r2SCAN run on LuMo6S8 (R-3) finished: mean Bader basin volume (Lu) = 14.9 Å³, mean Bader basin volume (Mo) = 13.1 Å³, mean Bader basin volume (S) = 22.0 Å³